Simulation summary

Calculations on Cr2O3F [Imma] with r2SCAN+U yield an interband imaginary permittivity ε″ at 0.5 eV of 8.7, an interband imaginary permittivity ε″ at 0.75 eV of 3.9, an interband imaginary permittivity ε″ at 1 eV of 3.6, an interband imaginary permittivity ε″ at 1.25 eV of 4.1, an interband imaginary permittivity ε″ at 1.5 eV of 2.7 and an interband imaginary permittivity ε″ at 2 eV of 1.5.

With r²SCAN, we obtain for LaZn11Ge [C2/m] an interband imaginary permittivity ε″ at 3 eV of 14 and an interband imaginary permittivity ε″ at 5 eV of 5.0.

Calculations on SrRh4As12 [Im-3] with r²SCAN yield an interband imaginary permittivity ε″ at 3 eV of 25 and an interband imaginary permittivity ε″ at 5 eV of 12.

Calculations on CaCu2Si [R3m] with r²SCAN yield an interband imaginary permittivity ε″ at 3 eV of 6.7 and an interband imaginary permittivity ε″ at 5 eV of 6.5.

With r²SCAN, we obtain for Ta2Nb3Ru2 [C2/m] an interband imaginary permittivity ε″ at 0.5 eV of 104, an interband imaginary permittivity ε″ at 0.75 eV of 69, an interband imaginary permittivity ε″ at 1 eV of 54, an interband imaginary permittivity ε″ at 1.25 eV of 44, an interband imaginary permittivity ε″ at 1.5 eV of 40 and an interband imaginary permittivity ε″ at 2 eV of 31.

Calculations on Ca5YAu6 [Immm] with r²SCAN yield an interband imaginary permittivity ε″ at 3 eV of 6.4 and an interband imaginary permittivity ε″ at 5 eV of 5.9.

With r²SCAN, we obtain for PdPt6Cu [Fm-3m] an interband imaginary permittivity ε″ at 0.5 eV of 120, an interband imaginary permittivity ε″ at 0.75 eV of 71, an interband imaginary permittivity ε″ at 1 eV of 47, an interband imaginary permittivity ε″ at 1.25 eV of 34, an interband imaginary permittivity ε″ at 1.5 eV of 29 and an interband imaginary permittivity ε″ at 2 eV of 21.

With r²SCAN, we obtain for Y6PdSe3S2 [C2/m] an interband imaginary permittivity ε″ at 3 eV of 3.8 and an interband imaginary permittivity ε″ at 5 eV of 5.8.

With r²SCAN, we obtain for SrIrIn [Pnma] an interband imaginary permittivity ε″ at 0.5 eV of 36, an interband imaginary permittivity ε″ at 0.75 eV of 35, an interband imaginary permittivity ε″ at 1 eV of 30, an interband imaginary permittivity ε″ at 1.25 eV of 24, an interband imaginary permittivity ε″ at 1.5 eV of 22 and an interband imaginary permittivity ε″ at 2 eV of 23.

Calculations on Ba2ScO4 [I4/mmm] with r²SCAN yield an interband imaginary permittivity ε″ at 3 eV of 0.02 and an interband imaginary permittivity ε″ at 5 eV of 0.16.

Calculations on Sc3Rh4Cu [R-3m] with r²SCAN yield an interband imaginary permittivity ε″ at 3 eV of 12 and an interband imaginary permittivity ε″ at 5 eV of 15.

Calculations on Ca2YCu9 [R-3m] with r²SCAN yield an interband imaginary permittivity ε″ at 3 eV of 7.2 and an interband imaginary permittivity ε″ at 5 eV of 5.6.